Computed values

Task: estimate the HSE06 hybrid DFT result for U₄Te₃O₄ in I4/mmm (+1.5% uniaxial strain along [001]) (remark: doubtful).
Answer: calculated band gap 0.00 eV